DFT results

* HfO2 in #164: r²SCAN+rVV10 bulk modulus 75 GPa [observed: HfO2 (PbCl2 type, Pnma): bulk modulus = 340 GPa]
* BaNbO3 in #63: r²SCAN+rVV10 bulk modulus 176 GPa